{"formula": "La2Ni4GaSi3", "sg": "P-4m2", "case": "neutral La-on-Ni antisite (site 3 of 3), 30-atom cell", "xc": "PBEsol", "N(E) within ~0.4 eV of EF [states/eV per atom]": 0.627}